GeLi2SSe2 (Cmc21, No. 36) by PET-OMAD-S (machine-learned potential) -> lowest Γ-point phonon frequency excluding acoustic modes (imaginary reported as negative) 46.19 cm^-1
BaCu2MgP2 (P-3m1, No. 164), ε_biax = -0.5% in the (11-20) plane by BEEF-vdW -> DOS within ~0.2 eV of EF 0.073 states/eV per atom, E_strain 0.444 meV/atom, avg. in-plane stress (+ = tension) -0.712 GPa
Ag2GeS2Te2Zn (Fmm2, No. 42), keeping the Ag2ZnSnS2Te2 lattice by HSE06 hybrid DFT -> calculated E_gap 0.2 eV
ordered Rb0.5K0.5Se0.5S0.5 (P3m1, No. 156) by WC -> cell volume per atom 33 Å³ per atom